First-principles data

| Crystal | Space group | System | Functional | Remark | Result |
|---|---|---|---|---|---|
| 4H-SiC | - | $\mathrm{Cu_{Si}}$ center, 4H polytype, charge -2, spin 1/2, on the hexagonal site of Si, about Cs symmetry, nucleus: Si with 4 C at 1.85 to 1.91 Å, 3.05 Å from the atom with the most spin, mean of 2 alike | hybrid DFT (HSE06) | - | net spin within the atom's Voronoi cell 0.013 electrons; s-projected spin magnetization within the atom's PAW sphere -0.001 electrons; l = 1 component of the spin population in the atom's PAW sphere -0.001 electrons; integrated d spin density inside the atomic PAW sphere 0.008 electrons |
| c-Si | - | $\mathrm{Ru_{i}}$ center, charge -1, spin 1/2, about D2d symmetry, nucleus: Ru with 10 Si at 2.44 to 2.73 Å, part of the defect and with the most spin | r2SCAN on HSE06 geometries | - | net spin within the atom's Voronoi cell 0.581 electrons |
| monoclinic HfO2 | P21/c | interstitial C, charge -1, spin 1/2, about C1 symmetry, nucleus: Hf with 7 O at 2.04 to 2.28 Å and 1 C at 2.51 Å, 2.51 Å from the atom with the most spin | DD-PBE0 on HSE06 geometries | this charge is never the stable one | net spin within the atom's Voronoi cell 0.072 electrons |
| α-quartz SiO$_2$ | - | $\mathrm{C_{Si}}$–$\mathrm{C_{Si}}$ complex, charge +1, spin 1/2, about C1 symmetry, nucleus: Si with 4 O at 1.61 Å, 3.53 Å from the atom with the most spin | PBEsol on HSE06 geometries | - | net spin within the atom's Voronoi cell 0.000 electrons |
| beta-Si$_3$N$_4$ | - | $\mathrm{Cr_{Si}}$ center, charge 0, spin 1, about Cs symmetry, nucleus: Si with 4 N at 1.71 to 1.74 Å, 2.94 Å from the atom with the most spin, mean of 4 alike | hybrid DFT (HSE06) | - | net spin within the atom's Voronoi cell 0.007 electrons; s-projected spin magnetization within the atom's PAW sphere 0.002 electrons; l = 1 component of the spin population in the atom's PAW sphere 0.004 electrons; integrated d spin density inside the atomic PAW sphere 0.002 electrons |